Computed values

Compound; Case; Theory; Remark; Result
bare Ru(0001); "H2O adsorbed on a full inhibitor layer of isopropanol (bound by iPrOH → C3H7O* + ½ H2; 3.8 per nm²), 1.57 nm² cell"; transition-state theory on rev-vdW-DF2//r2SCAN+rVV10; "r2SCAN+rVV10 missed its lab check on layers' densities and losses; includes a rearrangement of the surface"; "Arrhenius activation energy of molecular desorption (250 °C) 0.44 eV; log10 of the rate constant of molecular desorption in s⁻¹ (150 °C) 11.6; log10 of the rate constant of molecular desorption in s⁻¹ (250 °C) 12.6"
pristine (100) surface of TiN; "MoO2Cl2 adsorbed on a full inhibitor layer of isopropanol (bound by iPrOH → C3H7O* + ½ H2; 5.0 per nm²), 1.78 nm² of surface per supercell"; transition-state theory on rev-vdW-DF2//r2SCAN+rVV10; "not checked against measurements; its electronic state is in doubt; the adsorbed precursor is ionized, so this holds only at about one per cell; with estimated vibrations"; "Arrhenius activation energy of molecular desorption (400 °C) 0.64 eV; log10 of the rate constant of molecular desorption in s⁻¹ (250 °C) 10.2; log10 of the rate constant of molecular desorption in s⁻¹ (400 °C) 11.7; log10 of the rate constant of molecular desorption in s⁻¹ (550 °C) 12.5"
NH2/NH-terminated amorphous Si3N4 (4.3 NH2/nm², 4.3 NH/nm²); (1,3-cyclohexadiene)(methylcyclopentadienyl)iridium adsorbed, 1.16 nm² of surface per supercell; transition-state theory on optB88-vdW//r2SCAN+rVV10; "not checked against measurements; one patch of a glass that a learned potential made; the slab has a lower form"; "Arrhenius activation energy of molecular desorption (250 °C) 0.97 eV; log10 of the rate constant of molecular desorption in s⁻¹ (150 °C) 6.5; log10 of the rate constant of molecular desorption in s⁻¹ (250 °C) 8.8; log10 of the rate constant of molecular desorption in s⁻¹ (350 °C) 10.3; log10 of the rate constant of molecular desorption in s⁻¹ (450 °C) 11.3"
amorphous Al2O3 slab terminated by 7.2 F per nm²; bis(ethylcyclopentadienyl)ruthenium adsorbed, 1.11 nm² of surface per supercell; transition-state theory on optB88-vdW//r2SCAN+rVV10; "not checked against measurements; one patch of a glass that a learned potential made; the slab has a lower form"; "Arrhenius activation energy of molecular desorption (250 °C) 1.29 eV; log10 of the rate constant of molecular desorption in s⁻¹ (150 °C) 2.2; log10 of the rate constant of molecular desorption in s⁻¹ (250 °C) 5.2; log10 of the rate constant of molecular desorption in s⁻¹ (350 °C) 7.2; log10 of the rate constant of molecular desorption in s⁻¹ (450 °C) 8.6"
Mo(110) with a (2×1) overlayer of 0.5 ML O in threefold hollow sites; "HfCl4 adsorbed on a full inhibitor layer of (dimethylamino)trimethylsilane (bound by SiMe3(NMe2) → SiC3H9* + C2H6N*; 1.1 per nm²), less one molecule per cell,, 1.82 nm² of surface per supercell"; transition-state theory on rev-vdW-DF2//r2SCAN+rVV10; "not checked against measurements; with estimated vibrations"; "Arrhenius activation energy of molecular desorption (250 °C) 2.06 eV; log10 of the rate constant of molecular desorption in s⁻¹ (150 °C) -7.2; log10 of the rate constant of molecular desorption in s⁻¹ (250 °C) -2.5; log10 of the rate constant of molecular desorption in s⁻¹ (350 °C) 0.7"
a-HfO2 with a surface OH coverage of 6.7 per nm²; (dimethylamino)dimethyl(3,3,3-trifluoropropyl)silane adsorbed, 1.19 nm² of surface per supercell; transition-state theory on r2SCAN+rVV10; "not checked against measurements; one patch of a glass that a learned potential made"; "Arrhenius activation energy of molecular desorption (250 °C) 1.23 eV; log10 of the prefactor of molecular desorption in s⁻¹ (250 °C) 20.2; log10 of the rate constant of molecular desorption in s⁻¹ (150 °C) 5.5; log10 of the rate constant of molecular desorption in s⁻¹ (250 °C) 8.3; log10 of the rate constant of molecular desorption in s⁻¹ (350 °C) 10.2; log10 of the rate constant of molecular desorption in s⁻¹ (450 °C) 11.5"
bare W(110) slab; "tetrakis(tert-butoxo)hafnium adsorbed on a full inhibitor layer of butanethiol (bound by BuSH → C4H9S* + ½ H2; 6.1 per nm²), less one molecule per cell,, 1.48 nm² of surface per supercell"; transition-state theory on optB88-vdW//r2SCAN+rVV10; "not checked against measurements; the reference layer relaxed to a lower form; with estimated vibrations"; "Arrhenius activation energy of molecular desorption (250 °C) 1.23 eV; log10 of the rate constant of molecular desorption in s⁻¹ (150 °C) 6.2; log10 of the rate constant of molecular desorption in s⁻¹ (250 °C) 9.0; log10 of the rate constant of molecular desorption in s⁻¹ (350 °C) 10.9"
amorphous MoO3 with 4.1 OH per nm² (a model of molybdenum's native oxide), carrying the product of O-H* + Mo(NtBu)2(NMe2)2 → O-Mo(NtBu)2(NMe2)* + HNMe2; H2 adsorbed, 1.46 nm² of surface per supercell; transition-state theory on rev-vdW-DF2//r2SCAN+rVV10; "not checked against measurements; one patch of a glass that a learned potential made"; "Arrhenius activation energy of molecular desorption (250 °C) 0.01 eV; log10 of the rate constant of molecular desorption in s⁻¹ (150 °C) 12.9; log10 of the rate constant of molecular desorption in s⁻¹ (250 °C) 12.9; log10 of the rate constant of molecular desorption in s⁻¹ (350 °C) 12.9; log10 of the rate constant of molecular desorption in s⁻¹ (450 °C) 12.9"